| Crystal | System | Method | Remark | Isotropic ¹¹⁵In hyperfine coupling a [MHz] | Axial ¹¹⁵In hyperfine coupling b (A∥ = a + 2b) [MHz] |
|---|---|---|---|---|---|
| c-In2O3 | Si_In-N_O complex, charge +3, spin 1/2, on the In site with 6 O at a mean 2.19 Å, about C1 symmetry, nucleus: In with 5 O at 2.12 to 2.15 Å, 3.0 Å from the atom with the most spin | DD-PBE0 on HSE06 geometries | the isotropic part lacks core polarization | -14.3 | 0.85 |